Simulation summary

crystal & space group & case & method & remark & highest zone-center phonon [cm⁻¹] \\
\hline
zeta-Fe2N-type W2C & - & under uniaxial strain of +1.6% in the [001] direction, other dimensions fixed & PBEsol & without LO-TO splitting & 726 \\
Li2MgZrO4 & I-4m2 & - & rigid-ion Morse (force field) & without LO-TO splitting & 825 \\